Computed values

Crystal & System & Theory & Mean anion–cation relative displacement [Å] & Average effective charge carried by an anion during switching [e] \\
\hline
polar orthorhombic (Pca21) Hf₀.₅Zr₀.₅O₂ & (111) film at -2% biaxial strain, one quasi-random Hf16Zr16O64 cell, uniform polarization reversal through the tetragonal structure & r²SCAN+rVV10 & 0.603 & -1.97 \\
polar orthorhombic (Pca21) Hf0.5Zr0.5O2 with Y on 6.25% of the cation sites and compensating vacancies on 1.56% of the O sites & stress-free, one quasi-random Hf15Zr15Y2O63 cell, uniform polarization reversal with the polar and spacer layers swapping roles & r²SCAN+rVV10 & 0.531 & -1.96 \\
polar orthorhombic (Pca21) HfO₂ & (111) film at -2% biaxial strain, uniform polarization reversal with oxygen crossing the cation planes, through Pbcm & r²SCAN+rVV10 & 0.655 & -2.04 \\
polar orthorhombic (Pca21) Hf₀.₇₅Zr₀.₂₅O₂ & stress-free, one quasi-random Hf24Zr8O64 cell, uniform polarization reversal with oxygen crossing the cation planes, through Pbcm & r²SCAN+rVV10 & 0.691 & -2.04 \\